PBEsol on HSE06 geometries predicts that the vacancy–nitrogen complex (VIn–NO) in bixbyite indium oxide (Ia-3) (charge +1, spin 1/2, on the In site with 6 O at a mean 2.19 Å, about C1 symmetry, nucleus: In with 6 O at 2.12 to 2.30 Å, 3.04 Å from the atom with the most spin) (remark: this charge is never the stable one) has a quadrupole coupling eQVzz/h of ¹¹⁵In of 192 MHz and a net spin on the atom (in its Voronoi cell) of 0.009 electrons.